DFT results

1. HF-induced splitting of Si(OH)3-OSiH3 (SiO2 model cluster) at its Si–O bond under aqueous conditions, 1 M etchant, 3 more waters treated explicitly, associative channel: ωB97M-V/SMD//B3LYP-D4 (remark: this method missed its lab check) gas-phase electronic component of the free-energy barrier at 25 °C 32.0 kJ/mol, implicit solvation term in ΔG‡ (25 °C) -40.3 kJ/mol, ZPE part of the Gibbs barrier (25 °C) 10.4 kJ/mol, ΔH‡_thermal (25 °C, excl. ZPE) -3.1 kJ/mol, entropic barrier −TΔS‡ at 25 °C 57.7 kJ/mol
2. Ru vacancy in a stack of amorphous SiO2 between Ru(0001) electrodes with 1.1 more O per nm², depth in electrode 4.2 Å (from interface 1), coordination 12 Ru, sheet density 10.5×10¹³ cm⁻²: r2SCAN (remark: one site in one model; not checked against measurements) formation energy at the electrode's Fermi level (against hcp Ru) 2.75 eV
3. (101) face of alpha-cristobalite SiO2 carrying 4.9 hydroxyls per square nanometre as single silanols, surface O atom (bonded to H and Si, and to Hf of the adsorbate; level with the adsorbate-free surface's top heavy atom) beside the adsorbed product of the step Hf-O-H* + SiMe3(NMe2) → Hf-O-SiMe3* + HNMe2 (earlier: HfCl4 binds at O-H and loses Cl as HCl, then H2O replaces the grafted group's Cl with OH, releasing HCl (three times)), 0.61 nm⁻² coverage: PBEsol ΔSCF on r2SCAN+rVV10 geometries (remark: its lab check passed, but had no case like this; the product may have lower forms) O 1s core-electron binding energy (CEBE) from the adsorbate-free substrate's vacuum level on a scale anchored to one measured line 539.48 eV, O 1s BE shift from the substrate signal 1.54 eV
4. amorphous indium gallium zinc oxide with an atomic ratio of In:Ga:Zn = 1:1:4, O atom (bonded to 2 Ga and 1 Zn; 3.87 Å from the defect) at an O vacancy (charge +2; the missing O was bonded to 1 In, 1 Ga and 2 Zn; nearest metals Zn at 1.7 Å, Zn at 2.1 Å, Ga at 2.3 Å, In at 2.7 Å and Zn at 3.1 Å): r2SCAN (remark: such values missed their lab check; a learned potential made the glass) ¹⁷O C_Q 5.66 MHz, electric field gradient asymmetry parameter 0.39
5. amorphous Si3N4 with 4.3 NH2 and 4.3 NH per nm², carrying the product of N-H* + Ru(C6H6)(chd) → N-Ru(C6H6)(chd·H)*, H2 adsorbed, supercell area 1.16 nm², p_gas = 10 Pa: transition-state theory on rev-vdW-DF2//r2SCAN+rVV10 (remark: not checked against measurements; one patch of a glass that a learned potential made; the precursor's own reaction is doubtful; the slab has a lower form) log10(θ) at adsorption-desorption equilibrium for the intact molecule, 250 °C, reactions ignored -7.3
6. isolated neutral Be–V diatomic system, lowest state found, E(AB) − E(A) − E(B): scalar-relativistic r2SCAN (remark: not checked against measurements) interaction energy at a separation of 0.3 Å 887.1 eV, interaction energy at a separation of 0.35 Å 608.2 eV, interaction energy at a separation of 0.4 Å 433.1 eV, interaction energy at a separation of 0.45 Å 319.1 eV, interaction energy at a separation of 0.5 Å 241.6 eV
7. cleavage of hydrogen from surface-bound SiHBr3, with SiBr3 and H both staying adsorbed, on Mo3Si(110) terminated by silicon: r2SCAN+rVV10//rev-vdW-DF2 (remark: not checked against measurements) reaction energy with each species adsorbed separately -1.09 eV
8. amorphous SiO2/monolayer MoS2 stack, Si atom (bonded to 4 O at 1.54 to 1.67 Å; 1.5 Å from the defect's centre; 2.0 Å into the amorphous SiO2 from the interface) at an O dangling bond (backed by one Si) (charge -1; 0.7 Å into the amorphous SiO2 from the interface) in a stack: PBEsol ΔSCF on HSE06+D3(BJ) geometries (remark: atoms' shifts narrowly missed their lab check; one small model of the interface; the frozen core made Si's shifts 12% too large in test molecules) silicon 2p binding energy minus its average over the interior of the amorphous SiO2 lacking the defect -2.66 eV, initial-state contribution to the Si 2p core-level shift relative to the mean line position inside defect-free amorphous SiO2 -2.22 eV, screening contribution to the Si 2p binding-energy shift with respect to the average inside the a-SiO2 without the defect -0.44 eV
9. low-density amorphous InGaZnO4 (4.75 g/cm³), O atom (of a hydroxyl; neighbours Zn at 2.05 Å (which has 4 O), In at 2.10 Å (5 O), Zn at 2.10 Å (4 O); H at 1.042 Å; 1.04 Å from the defect) at interstitial H (charge +1; as a hydroxyl; nearest metals Zn at 2.5 Å, In at 2.6 Å, Ga at 2.6 Å, Zn at 2.6 Å and Zn at 2.8 Å), broadened by 1 eV, energy scale aligned to the experimental peak of ZnO: LAK with a full core hole on r2SCAN geometries (remark: such values missed their lab check; a learned potential made the glass; includes a lasting rearrangement of the glass) O K-edge absorption onset at a cross section of 0.25 Mb 532.84 eV, normalized first moment of the O K-edge XAS spectrum over 528–548 eV 539.59 eV, O K-edge XANES peak energy (peak 1 of 2) 537.2 eV, energy of the 2nd of 2 maxima in the oxygen K-edge X-ray absorption spectrum 539.8 eV
10. reaction between adsorbed Rh(acac)3 and one O adatom that leaves Rh(CH3C(O)CHC(CH2)O)(acac)2 and OH bound to Rh(111), acac: acetylacetonate: RPBE//rev-vdW-DF2 (remark: the barrier may be too low, as DFT didn't follow the whole path) activation energy relative to the separately adsorbed reactants 0.99 eV
11. a-GaZnO (Ga:Zn = 2:1), O atom (bonded to 3 Zn; 2.01 Å from the defect) at interstitial H (charge +1; as a hydroxyl; nearest metals Ga at 2.4 Å, Ga at 2.5 Å, Zn at 2.8 Å, Zn at 2.9 Å and Zn at 3.3 Å): r2SCAN (remark: such values missed their lab check; a learned potential made the glass; includes a lasting rearrangement of the glass; the sign means little, as η is near 1) ¹⁷O C_Q 2.54 MHz, electric field gradient asymmetry parameter 0.95
12. oxidation of the Ge–Ge bond in the germanium cluster model Ge(GeH3)F2–GeH3 by peracetic acid in aqueous solution, microsolvated by 3 additional H2O, c(etchant) = 1 mol/L, oxidation in multiple steps: B3LYP-D4/C-PCM (remark: this method missed its lab check; ωB97M-V's barriers for Ge and SiGe are far above those from measured etch rates) free energy rise between the two structures that determine the ωB97M-V barrier (25 °C) 89.9 kJ/mol
13. bare Mo(110) surface, (diisopropylamino)silane adsorbed, supercell area 1.12 nm², p_gas = 10 Pa: transition-state theory on r2SCAN+rVV10 log10(θ) at adsorption-desorption equilibrium for the intact molecule, 250 °C, reactions ignored 0.0
14. bare W(110), reaction [C4H4S]* + Mo(CO)6 → [C4H4S]Mo(CO)5* + CO at a full inhibitor layer of thiophene (bound by thiophene → C4H4S*; 2.7 per nm²), 1.48 nm² cell: rev-vdW-DF2//r2SCAN+rVV10 (remark: not checked against measurements; the top may be a constrained point on the way into the layer) transition-state energy referenced to the reactants at infinite separation 0.32 eV
15. gaseous Mg(iPr-amd)2, name: bis(N,N'-diisopropylacetamidinato)magnesium: ωB97X-D3(BJ) Mg partial atomic charge (Hirshfeld) 0.51 e, Hirshfeld charge on each N,N'-diisopropylacetamidinato ligand -0.26 e
16. cubic gallium nitride GaN (F-43m, cubic), Zn_Ga at the ISF on the (111) plane, charge state -1: r2SCAN net atomic charge of Zn from Bader analysis, site nearest the fault plane 1.12 e, d_min(Zn–X) at the site nearest the fault plane, X = any neighboring atom 2.019 Å, Bader charge of Zn far from the fault 1.11 e, distance between Zn and its closest neighboring atom, far from the fault 2.016 Å